Simulation summary

Task: estimate the DD-PBE0 on HSE06 geometries result for a defect pair of substitutional Si on the Y site and substitutional Ge on the Y site (SiY–GeY) in cubic Y2O3 (charge +1, spin 1/2, on the Y site with 6 O at a mean 2.28 Å and the Y site with 6 O at a mean 2.28 Å, about C1 symmetry, nucleus: Y with 6 O at 2.25 to 2.37 Å, 3.79 Å from the atom with the most spin) (remark: this charge is never the stable one; the isotropic part lacks core polarization).
Answer: A_iso(⁸⁹Y) -6.98 MHz and anisotropic ⁸⁹Y hyperfine parameter b (A∥ = a + 2b) -0.79 MHz

Task: estimate the PBEsol on HSE06 geometries result for a defect pair of an interstitial H atom and substitutional Y on the Zr site (H_i–Y_Zr) in monoclinic ZrO2 (P21/c) (charge -1, spin 1/2, about C1 symmetry, nucleus: Y with 7 O at 2.16 to 2.36 Å, part of the defect, 4.25 Å from the atom with the most spin) (remark: hardly checked against measurements for such a metal; this charge is never the stable one; the isotropic part lacks core polarization).
Answer: A_iso(⁸⁹Y) 0.00 MHz and anisotropic ⁸⁹Y hyperfine parameter b (A∥ = a + 2b) -0.04 MHz